GGA-PBE predicts that V substituting for W in tetragonal WSi2 (I4/mmm) (20% V) has a lattice parameter a of 3.216 Å, a c of 7.867 Å, an avg. dopant–NN distance (10 neighbors) of 2.590 Å and a ΔV_atom/V_atom of -1.099 %.

r²SCAN gives P replacing S (6-fold site) in CsFeS2 (Imm2) (sublattice concentration 1/16) a lattice parameter a of 7.210 Å, a lattice parameter b of 12.05 Å, a c of 5.454 Å, an avg. dopant–NN distance (2 neighbors) of 2.176 Å and a ΔV_atom/V_atom of -0.077 %.

rev-vdW-DF2 gives Bi replacing Te (next to 6 Ge) in Ge2As2Te5 (P-3m1) (sublattice concentration 1/20) a lattice parameter a of 4.136 Å and an avg. dopant–NN distance (6 neighbors) of 2.950 Å.

GGA-PBEsol predicts that ZnSiO3 (P-1) has a lattice parameter a of 2.877 Å, a lattice parameter b of 5.426 Å and a c of 7.846 Å.

PBE+D3(BJ) predicts that P replacing S (site 3 of 3) in HfZrSe3S3 (Pm) (sublattice concentration 1/12) has a lattice parameter a of 5.232 Å, a lattice parameter b of 3.627 Å, a c of 9.118 Å, an avg. dopant–NN distance (4 neighbors) of 2.740 Å and a ΔV_atom/V_atom of -0.398 %.

GGA-PBE predicts that Ga replacing Ge (site 2 of 2) in Ge2BiSb3Te8 (P1) (sublattice concentration 1/4) has a lattice parameter a of 4.461 Å, a lattice parameter b of 7.547 Å, a c of 13.32 Å, an avg. dopant–NN distance (6 neighbors) of 3.007 Å and a ΔV_atom/V_atom of 0.488 %.

PBE+D3(BJ) gives Bi replacing S in In4TeSe2S (P3m1) (sublattice concentration 1/4) a lattice parameter a of 4.122 Å, a c of 16.93 Å, an avg. dopant–NN distance (3 neighbors) of 2.848 Å and a ΔV_atom/V_atom of 2.841 %.

DFT-LDA gives PbCdTe2 (R-3m) a lattice parameter a of 4.354 Å and a c of 21.28 Å.

GGA-PBE gives C replacing N (site 2 of 3) in Sc3InN4 (P4/mmm) (biaxial ε∥ = -2.4% on (001), doping level 1/16) a lattice parameter a of 4.462 Å, a c of 4.675 Å, an avg. dopant–NN distance (6 neighbors) of 2.264 Å and a ΔV_atom/V_atom of 0.500 %.

GGA-PBE gives Si7C6Ge (Imm2) a lattice parameter a of 3.100 Å, a lattice parameter b of 23.10 Å and a c of 4.526 Å.

GGA-PBE gives Co replacing Pd in ZrTi2PdSi4 (Pm) (sublattice concentration 1/4) a lattice parameter a of 5.115 Å, a lattice parameter b of 3.739 Å, a c of 6.487 Å, an avg. dopant–NN distance (7 neighbors) of 2.468 Å and a ΔV_atom/V_atom of -1.701 %.

In experiments on BN (P-6m2), a = 2.504, c = 6.674 Å (α-BN, graphite type). In experiments on BN (cubic, zincblende, F-43m), the density is 3.48 g/cm³ (theoretical density). rVV10 predicts that BN (P-6m2) has a lattice parameter a of 2.516 Å, a D_calc of 2.267 g/cc, an average nearest-neighbor distance of 1.453 Å and a mean bond length at the B site for 3-fold coordination of 1.453 Å.

GGA-PBE gives F substituting for O (3-fold site) in Ba2LaNbO6 (C2/m) (1 in 18) a lattice parameter a of 10.63 Å, a lattice parameter b of 6.136 Å, a c of 6.202 Å, an avg. dopant–NN distance of 2.303 Å and a ΔV_atom/V_atom of 0.774 %.

r²SCAN gives Ga replacing In in rh-In2O3 (sublattice concentration 1/12) a lattice parameter a of 5.464 Å, a c of 14.47 Å, an avg. dopant–NN distance (6 neighbors) of 2.048 Å and a ΔV_atom/V_atom of -2.182 %.

GGA-PBEsol gives Sb substituting for Si in Mg2SiO4 (Fd-3m) (1 in 4) a lattice parameter a of 8.243 Å, an avg. dopant–NN distance (4 neighbors) of 1.992 Å and a ΔV_atom/V_atom of 6.310 %.

GGA-PBEsol predicts that V substituting for Mn in RbMnSb (P4/nmm) (under -1.5% of biaxial strain in the (001) plane (on the ordered crystal's own axes), 1 in 8) has a lattice parameter a of 4.497 Å, a c of 8.709 Å, an avg. dopant–NN distance (4 neighbors) of 2.715 Å and a ΔV_atom/V_atom of -0.148 %.